Formula, Case, Functional, Remark, Position of the vertical +2 → +1 level above the top of the valence band of GaN [eV], Reorganisation energy released in charge state +1 after vertical charge transition from +2 [eV], "Offset ΔQ of the potential energy minima in the configuration coordinate diagram, +2/+1 [amu^½ Å]"
a Ga vacancy near the interface of pseudomorphic Al0.25Ga0.75N on GaN(0001), "3.5 Å into the Al0.25Ga0.75N from interface 2, the N face, (000-1), of GaN against Al0.25Ga0.75N, at a site bonded to 4 N", HSE, one site in one model; a metastable level; the defect moves or rebonds away from this site; includes a wider rearrangement of the stack; a broken-symmetry spin state; this method missed its lab check; includes rebonding, 2.62, 2.11, 10.8